Q: What does HSE06 without dispersion (on r2SCAN+rVV10's structures) give for GaAlSe₃ (space group P31c) (scheme: MBD-FI, parts: layers)?
A: The exfoliation energy E_exf at the HSE06 level with no vdW term is 2.9 meV Å⁻².

Q: What does the tool for HSE06 with many-body dispersion give for AlSiS₃ (space group R3̄) (scheme: MBD-FI, parts: layers)?
A: The exfoliation energy E_exf at the HSE06 level with no vdW term is -2.5 meV Å⁻².

Task: estimate the HSE06 without dispersion (on r2SCAN+U+rVV10's structures) result for MnSi₂O₆ (space group P1̄) (scheme: MBD-FI, parts: layers).
Answer: exfoliation energy E_exf at the HSE06 level with no vdW term -3.1 meV Å⁻²

Q: What does HSE06 without dispersion (on r2SCAN+U+rVV10's structures) give for Cu(NO3)2 (space group P21/c) (scheme: MBD-FI, parts: layers)?
A: The exfoliation energy E_exf at the HSE06 level with no vdW term is -2.8 meV Å⁻².

Q: What does HSE06 without dispersion (on r2SCAN+rVV10's structures) give for Zr5Te6 (space group P63/mmc) (scheme: MBD-FI, parts: layers)?
A: The exfoliation energy E_exf at the HSE06 level with no vdW term is 5.6 meV Å⁻².

Task: estimate the HSE06 without dispersion (on r2SCAN+rVV10's structures) result for InCrNbO₇ (space group P3̄) (scheme: MBD-FI, parts: layers).
Answer: exfoliation energy E_exf at the HSE06 level with no vdW term -2.9 meV Å⁻²

Task: estimate the HSE06 without dispersion (on r2SCAN+D4's structures) result for Ta4Se9 (space group R3m) (scheme: MBD-FI, parts: layers).
Answer: exfoliation energy E_exf at the HSE06 level with no vdW term 0.8 meV Å⁻²

Q: What does HSE06 without dispersion (on r2SCAN+U+rVV10's structures) give for CoMoTeO₆ (space group P2₁2₁2) (scheme: MBD-FI, parts: layers)?
A: The exfoliation energy E_exf at the HSE06 level with no vdW term is 1.9 meV Å⁻².

Task: estimate the HSE06 without dispersion (on r2SCAN+rVV10's structures) result for 2H-NbS₂ (scheme: MBD-FI, parts: layers).
Answer: exfoliation energy E_exf at the HSE06 level with no vdW term -2.7 meV Å⁻²

Q: What does HSE06 without dispersion (on r2SCAN+D4's structures) give for AlTe3 (space group P-3m1) (scheme: MBD-FI, parts: layers)?
A: The exfoliation energy E_exf at the HSE06 level with no vdW term is 0.0 meV Å⁻².

Task: estimate the HSE06 without dispersion (on r2SCAN+rVV10's structures) result for TeSe₂ (space group P3̄m1) (scheme: MBD, parts: layers).
Answer: exfoliation energy E_exf at the HSE06 level with no vdW term 1.2 meV Å⁻²

Task: estimate the HSE06 without dispersion (on r2SCAN+rVV10's structures) result for ScAl₂Se₄ (space group P3̄m1) (scheme: MBD-FI, parts: layers).
Answer: exfoliation energy E_exf at the HSE06 level with no vdW term -1.0 meV Å⁻²